First-principles data

Zn3Ni [Pm-3m], compare: mixture by RPBE against the same mixture relaxed again → RPBE reaction energy for formation from the competing phases 41 meV/atom
InMnHf2 [P4/mmm], compare: mixture by RPBE against the same mixture relaxed again → RPBE reaction energy for formation from the competing phases 25 meV/atom
Ba2CaRuSb3 [P1], compare: mixture by RPBE against the same mixture relaxed again → RPBE reaction energy for formation from the competing phases 73 meV/atom
Sm2La3Ca11O14 [P4mm], compare: mixture by RPBE against the same mixture relaxed again → RPBE reaction energy for formation from the competing phases 43 meV/atom
CrBeO3 [Pmn21], compare: mixture by RPBE against the same mixture relaxed again → RPBE reaction energy for formation from the competing phases 32 meV/atom
Ni6Co2YLaB2 [P6/mmm], compare: mixture by RPBE against the same mixture relaxed again → RPBE reaction energy for formation from the competing phases 38 meV/atom
Be17Fe2 [R-3m], compare: mixture by RPBE against the same mixture relaxed again → RPBE reaction energy for formation from the competing phases -12 meV/atom
BeNa2O2 [Ibam], compare: mixture by RPBE against the same mixture relaxed again → RPBE reaction energy for formation from the competing phases 23 meV/atom
NdTm4OsTe4 [Cm], compare: mixture by RPBE against the same mixture relaxed again → RPBE reaction energy for formation from the competing phases 60 meV/atom